First-principles data

Cs2N3Br (space group P4/mbm)
functional: DFT-PBEsol
shear modulus (Hill average): 8.87 GPa
Young's modulus (Hill average): 22.53 GPa
elastic constant C11: 28.20 GPa
elastic constant C12: 11.98 GPa
elastic constant C13: 9.64 GPa